First-principles data

LC-ωPBE-D3(BJ)/SMD//B3LYP-D4 gives the aqueous oxidation of the Si-Si bond of SiH(SiH3)2-SiH3 (a cluster model of silicon) by HO2⁻ (1 further explicit water, etchant at 1 mol/L, multistep oxidation) (remark: this method missed its lab check; in ωB97M-V/SMD it lies below a neighboring minimum, so is no barrier from that side; with so few waters the separated reactants lie too high, so the etchant seems too reactive) a ΔG_TS1 relative to the sum of the isolated reactants (Si–O bond making, T = 25 °C) of 33.6 kJ mol⁻¹.

optB86b-vdW on r2SCAN geometries gives Pd migration by the vacancy mechanism in RuSi in Pm-3m (on Ru's site, paired with a vacancy of Ru) (remark: not checked against measurements; an upper bound; activation energies built on it missed their lab check) a barrier to long-range 3D migration of 3.66 eV and a highest saddle-point energy for solute jumps, relative to the most stable solute–vacancy pair of 2.12 eV.

r2SCAN on r2SCAN+rVV10 geometries predicts that an O atom (in C2F3O2; bonded to C, and to Hf of the surface; one of 2 alike) of reacted CF3COOH (split into C2F3O2 (on Hf) and H (on O)) on bare monoclinic HfO2(-111) (coverage 0.76 per nm²) (remark: other products may be lower) has a ground-state q_Bader(O) of -1.22 e, a Bader charge of O with the core hole (hole charge included) of -0.71 e, an adsorbate Bader electron gain in the core-hole state (overstates charge transfer) of 0.21 and a highest minus lowest initial-state O 1s core-level shift (CLS) among like atoms of 0.08 eV.

HSE06 gives a substitutional Al impurity at the Si site next to a Si-on-C antisite defect in 4H-carborundum in P63mc (4H polytype, charge 0, spin 1/2, on the quasi-cubic site of C and the quasi-cubic site of Si, about C3v symmetry, nucleus: C with 4 Si at 1.87 to 1.89 Å, 5.86 Å from the atom with the most spin, mean of 6 alike) a ¹³C isotropic hyperfine parameter a_iso of 2.05 MHz, an axial component b of the carbon-13 hyperfine tensor (A∥ = a + 2b) of 0.53 MHz, a Voronoi spin population of the atom of 0.004 electrons and a p contribution to the site's PAW-sphere spin magnetisation of 0.002 electrons.

r2SCAN on HSE06 geometries predicts that a substitutional Ge impurity at the Al site next to interstitial H in AlN (aluminium nitride) (charge +1, spin 1/2, about Cs symmetry, nucleus: N with 4 Al at 1.89 to 1.93 Å and 1 H at 2.10 Å, 2.1 Å from the atom with the most spin) (remark: this charge is never the stable one; in a test radical the isotropic part was over 25% off the all-electron value) has an a_iso(¹⁴N) of 15.3 MHz and a nitrogen-14 anisotropic hyperfine parameter (A∥ − a)/2 of 3.97 MHz.

B3LYP-D4/C-PCM gives TS2, aqueous H3PO4 attack cleaving Hf-N in the cluster HfF3-NH2 (oxidized surface of a nitride of Hf) (3 further explicit waters, etchant at 1 mol/L, a path on which the metal first binds the new group; at this point: Hf-N breaks) a Hf–N distance to the leaving group of 3.018 angstrom and a magnitude of the unstable-mode frequency of 163 cm-1.

optB86b-vdW on r2SCAN geometries gives dissolved Be in PtAl2 in Fm-3m (rich limits set by the pure elements or spontaneous vacancies, ignoring other compounds) (remark: the same calculation in r2SCAN missed its lab check) a Q (V_Al mechanism, equilibrium, Pt-rich, from the most stable site) of 1.94 eV and an Al-rich equilibrium activation enthalpy of diffusion via V_Al, with its most stable site as the zero of energy of 4.44 eV.

HSE06 predicts that a substitutional Cd impurity at the Ga site next to a substitutional Mg impurity at the Ga site in GaN (gallium mononitride) (charge 0, spin 1, about Cs symmetry, nucleus: N with 2 Ga at 1.92 Å, 1 Mg at 2.06 Å and 1 Cd at 2.21 Å, with the most spin) has an a_iso(¹⁴N) of 9.28 MHz, a nitrogen-14 anisotropic hyperfine parameter (A∥ − a)/2 of 14.2 MHz, a quadrupolar coupling constant C_Q for nitrogen-14 of 4.70 MHz, an EFG asymmetry parameter η of 0.36, a Voronoi spin population of the atom of 0.655 electrons and a s-orbital spin population in the atom's PAW sphere of 0.015 electrons.

PBEsol on r2SCAN geometries predicts that migration of the Zn interstitial in orthorhombic ZrSi2 (zirconium disilicide) in Cmcm (c < a < b setting) (remark: not checked against measurements) has an activation energy for migration within the (010) plane of 1.54 eV, an E_m (3D), upper bound of 4.30 eV and a formation energy of the highest transition state for Zn migration, referenced to bulk Zn of 3.63 eV.

LAK on r2SCAN geometries predicts that an In atom (bonded to 5 O; 3.70 Å from the defect) at interstitial H (charge +1; as a hydroxyl; nearest metals In at 2.5 Å, In at 2.6 Å, In at 2.6 Å, In at 3.0 Å and In at 3.4 Å) in amorphous In2O3 (remark: such values missed their lab check, which had only other elements; a learned potential made the glass) has a ¹¹⁵In NQCC (C_Q) of 144 MHz.

HSE06 ΔSCF on r2SCAN+rVV10 geometries gives a C atom (bonded to 2 C and S) of intact adsorbed PhSH on hydroxylated monoclinic ZrO2 (-111) facet with 4.5 μ-OH groups per nm² (0.75 nm⁻² coverage) (remark: its lab check passed, but had no case like this; at best metastable, as a reacted form is lower) a C 1s binding energy (referenced to the vacuum level of the adsorbate-free surface, calibrated to one measured line) of 290.60 eV.

HSE06 gives a substitutional Cu impurity at the Zn site in ZnSe (zinc monoselenide) (net magnetization 1 μB (q = 0), 0 μB (q = -1)) (remark: such values missed their lab check) an emission FWHM at 0 K for electron capture in charge state 0 of 0.15 eV and an emission FWHM at 0 K for hole capture in charge state -1 of 0.14 eV.

PBEsol with a finer k-mesh on r2SCAN+rVV10 geometries predicts that an orthorhombic (Pca2_1) HfO2(111) ferroelectric capacitor with Ru(0001) electrodes at zero bias (6 cation planes thick, hcp Ru strained to fit the film, abrupt single-domain model, polarization counted from cubic fluorite, with 1 O removed for each outermost cation at its top interface, polarized toward the top interface) (remark: not checked against measurements; includes any change in the interface's reconstruction) has an energy of the oxygen-poor interface relative to the stoichiometric one (uncorrected, chemical potential set by O2 at 0 K) of 4.09 eV per O removed.

PBEsol ΔSCF on HSE06 geometries predicts that a Ga atom (bonded to 4 O at 1.80 to 1.93 Å; 3.7 Å from the defect's centre; 0.9 Å into the amorphous HfO2 from the interface) at N on O's site with added H (charge +6; 1.2 Å into the amorphous In3GaZn2O8 from the interface) in a stack of amorphous In3GaZn2O8 with an amorphous HfO2 overlayer (remark: atoms' shifts narrowly missed their lab check; one small model of the interface; includes a wider rearrangement of the stack; atoms move off their sites; includes this model's interface dipole) has a Ga 2p CLS vs. mean BE inside defect-free a-In3GaZn2O8 of 0.96 eV, an initial-state contribution to the Ga 2p core-level shift relative to the mean line position inside defect-free amorphous In3GaZn2O8 of 1.04 eV and a Ga 2p CLS, screening part (ref. mean line inside defect-free a-In3GaZn2O8) of -0.08 eV.

r2SCAN ΔSCF predicts that an N atom (bonded to 5 Ti at 2.06 to 2.15 Å; 2.5 Å from the defect's centre; 2.1 Å into the electrode from the electrode's outer plane) at Al on Ti's site (0.4 Å outside the electrode's outer plane) in a stack of TiN(001)/monoclinic HfO2(010)/TiN(001) capacitor (remark: atoms' shifts narrowly missed their lab check; one small model of the interface; the stack has a lower, rebuilt form) has a N 1s CEBE (zero at E_F, scale calibrated to one measured line) of 396.75 eV and a ΔE_B(N 1s) relative to the electrode-interior average without the defect of -0.28 eV.

HISS gives nitrogen vacancy near the Si3N4/Si(001) interface (z = 0.3 Å into amorphous Si3N4, with z = 0 at interface 1) (remark: one site in one model; one charge is only metastable; the defect moves or rebonds away from this site; the carrier is trapped on other atoms nearby; the same calculation in HSE06 missed its lab check) a +1/0 CTL with respect to the VBM of Si of 4.29 eV.

r2SCAN+rVV10 predicts that a surface Ga atom (bonded to 3 As, and to O of the adsorbate; 0.3 Å below the adsorbate-free surface's top heavy atom) beside intact adsorbed AlMe2(OiPr) on clean GaAs(110) (0.74 nm⁻² coverage) has a minimum Ga–As bond length of 2.44 angstrom, a maximum Ga–As bond length of 2.49 angstrom and a length of the Ga-O bond to the adsorbed species of 2.02 angstrom.

r²SCAN gives the 11 O atoms (those within 4 Å of the defect) at an O vacancy (charge +2; the missing O was bonded to 3 In and 1 Zn; nearest metals Zn at 2.2 Å, In at 2.4 Å, In at 2.5 Å, In at 2.6 Å and In at 3.0 Å) in amorphous In-Ga-Zn-O (In:Ga:Zn = 5:1:3) (remark: not checked against measurements; a learned potential made the glass; without the cell's charged background, about 0.2 eV higher per unit of positive charge) a site-averaged initial-state O 1s CLBE shift relative to the same sites without the defect of 0.18 eV.

HSE06 ΔSCF on r2SCAN geometries gives an In atom (with a share of the trapped electrons; neighbours O at 2.14, 2.19, 2.23 and 2.35 Å; nearest metal Zn at 2.53 Å; 2.51 Å from the defect) at interstitial H (charge -1; as a hydroxyl; nearest metals Zn at 2.3 Å, Zn at 2.4 Å, Zn at 2.5 Å, In at 2.5 Å and Zn at 2.8 Å) in amorphous In-Ga-Zn-O (In:Ga:Zn = 5:1:6) (remark: not checked against measurements; a learned potential made the glass; it may ionize in a larger cell; metals trap two of the electrons, and in HSE06 such forms are almost never as stable as charge +1; without the cell's charged background, about 0.2 eV higher per unit of positive charge) a core-electron binding energy shift ΔCEBE of In 3d from the In mean in the defect-free film of -0.46 eV.

r2SCAN on r2SCAN+rVV10 geometries predicts that the reaction Si-O + NH3 → Si-NH2 + H-O of one molecule with one Si-O bond in a-Zn2SiO4 (lowest obtained in a survey of bonds of the same type) (remark: the same calculation in r2SCAN+rVV10 missed its lab check on reaction energies; a learned potential made the glass; the search is unsure in glasses with a metal) has an energy change on reaction, starting from the free gas and the gas-free glass (negative when favoured) of -0.07 eV.

HSE06 predicts that Sb at a substitutional site in cubic diamond (carbon) (charge 0, spin 1/2, about C3v symmetry, nucleus: C with 4 C at 1.52 to 1.57 Å, 2.58 Å from the atom with the most spin, mean of 3 alike) (remark: the cell is far too small for this state) has a ¹³C isotropic hyperfine parameter a_iso of 37.4 MHz, an axial component b of the carbon-13 hyperfine tensor (A∥ = a + 2b) of -0.19 MHz, a Voronoi spin population of the atom of 0.017 electrons and a s-orbital spin population in the atom's PAW sphere of 0.004 electrons.

r2SCAN with half a core hole predicts that an O atom (of a hydroxyl; neighbours Zn at 1.99 Å (which has 4 O), Zn at 2.13 Å (4 O), Zn at 2.16 Å (5 O); H at 0.987 Å; 0.99 Å from the defect) at interstitial H (charge +1; as a hydroxyl; nearest metals Zn at 2.3 Å, Zn at 2.5 Å, Zn at 2.5 Å, Zn at 2.6 Å and Ga at 2.8 Å) in amorphous In-Ga-Zn-O (In:Ga:Zn = 2:1:3) (broadening width 1 eV, energies corrected to reproduce the experimental peak in ZnO) (remark: such values missed their lab check; a learned potential made the glass) has an O K-edge onset energy (σ = 0.25 Mb) of 533.74 eV, a spectral centroid E_c of the oxygen K-edge absorption in the range 528 to 548 eV of 539.86 eV, a photon energy of the 1st of 2 absorption maxima at the oxygen K edge of 536.3 eV and a photon energy of O K-edge absorption peak 2 of 2 of 539.9 eV.

RPBE//rev-vdW-DF2 gives the elementary step CH3F* + * → CH3* + F* on Pt(111) (remark: not checked against measurements) a ΔE_r (each adsorbed species calculated separately) of 0.30 eV.

r²SCAN predicts that a Zn atom (bonded to 4 O; 3.68 Å from the defect) at an O vacancy with one H 4.0 Å away (charge -1; as H on metal; the missing O was bonded to 4 In; the metals nearest to the vacant site are In at 1.7 Å, In at 1.9 Å, In at 2.0 Å, Zn at 3.7 Å and Ga at 3.8 Å) in amorphous In-Ga-Zn-O (In:Ga:Zn = 4:1:1) (remark: not checked against measurements; a learned potential made the glass; metals trap two of the electrons, and in HSE06 such forms are almost never as stable as charge +1; without the cell's charged background, about 0.2 eV higher per unit of positive charge; with the core hole its sign may differ) has a Zn 1s binding energy shift in the initial-state approximation, relative to the Zn mean in the pristine film of 0.23 eV and a defect-induced initial-state shift in the Zn 1s binding energy of the same atom of 0.03 eV.

PBEsol on HSE06 geometries gives a C vacancy (charge 0; 1.3 Å into the 4H-SiC from the interface at the Si face (0001) of 4H-SiC; nearest its centre are O at 1.1 Å, Si at 1.8 Å and Si at 1.9 Å) in a stack of SiO2 on the polar faces of 4H-SiC (remark: atoms' shifts narrowly missed their lab check; one small model of the interface; atoms move off their sites) a defect-induced O 1s core-level binding-energy shift without final-state effects, for an individual atom 1.1 Å from the defect centre of 0.54 eV, a defect-induced Si 2p core-level binding-energy shift without final-state effects, for an individual atom 1.8 Å from the defect centre of 0.26 eV, a defect-induced Si 2p core-level binding-energy shift without final-state effects, for an individual atom 1.9 Å from the defect centre of -0.18 eV, an initial-state Si 2p BE shift due to the defect for the atom with the lower of 2 distinct values 2.1 Å from its center of 0.28 eV, a defect-induced initial-state Si 2p binding-energy shift for one atom 2.1 Å from the defect center (higher-valued of 2 site types at that distance) of 0.38 eV and a defect-induced O 1s core-level binding-energy shift without final-state effects, for an individual atom 2.6 Å from the defect centre of 0.05 eV.

r²SCAN gives a substitutional B impurity at the Si site next to a vacant O site in tetragonal HfSiO4 (hafnium(IV) silicate) in I41/amd (charge +1, Cs symmetry, local vibrational mode: the 3rd highest of 3, in a phonon gap) (remark: its lab check passed, but had no case like this) an ω_harm of 731 cm-1 and a harmonic wavenumber ν̃ after ¹¹B → ¹⁰B isotope substitution of the defect boron atom of 757 cm-1.

BEEF-vdW on rescaled rev-vdW-DF2 geometries predicts that a subsurface H interstitial at the Rh(211) stepped surface (hydrogen overlayer of 9.9 atoms/nm² (7 per cell), most loosely bound atom at its most stable interstitial site 2.15–4.3 Å deep, others left adsorbed) (remark: the same calculation in rev-vdW-DF2 missed its lab check on pure metals) has an energy relative to the H adatom of 0.65 eV.

PBEsol gives Si self-diffusion along the Σ9 (114)[1-10] symmetric tilt grain boundary in diamond-cubic Si (charge 0) (remark: not checked against measurements; a filled level lies in the conduction band, so the defect's own charge may not be the cell's; not relaxed in its magnetic state) an activation energy in the easiest direction minus the bulk value of -1.46 eV.

r²SCAN gives F diffusion along the Σ3 (112)[1-10] symmetric tilt grain boundary in fcc Ir (remark: this method missed its lab check) an activation energy Q for diffusion parallel to [1-10], incl. any defect formation of 2.13 eV, an activation energy Q for diffusion parallel to [11-1], incl. any defect formation of 3.26 eV, an activation energy in the easiest direction minus the bulk value of -0.81 eV and an E_a,gb(min) − E_a,bulk + ΔE_seg of -2.25 eV.

HSE06 predicts that a Ga dangling bond (backed by three As) with added OH near the interface of HfO2 on GaAs(110) (GaAs side of interface 2, the lower (110) face of GaAs against HfO2, 0.9 Å in) (remark: one site in one model; the site was built around H, so may be tight; a lower structure may be missing; the passivant also bonds to other atoms; not checked against measurements) has a ΔE_pass vs. O2 and H2 molecules, Fermi level at the GaAs midgap (exothermic < 0) of -3.50 eV and a ΔE_pass for H2O → 1/2 H2 passivation (exothermic < 0), E_F at midgap of GaAs of -0.88 eV.

r²SCAN predicts that GaN in the flat-layer P6_3/mmc-type hexagonal structure (planarity imposed), with Sr on 8.33% and Hf on 8.33% of cation sites (unstressed, disorder represented by a single Ga40Sr4Hf4N48 quasirandom cell) (remark: the same calculation in HSE06 missed its lab check) has a theoretical energy band gap (counting any defect levels) of 1.4 eV.

r2SCAN ΔSCF on r2SCAN+rVV10 geometries gives a Cl atom (bonded to Al of the surface; one of 2 alike) of reacted WOCl4 (split into Cl2OW (on Al and O) and 2 × Cl (on Al)) on bare (0001) surface of α-Al2O3 (0.73 nm⁻² coverage) (remark: its lab check passed, but had no case like this; other products may be lower) a Cl 2p3/2 binding energy (referenced to the vacuum level of the adsorbate-free surface, calibrated to one measured line) of 202.98 eV.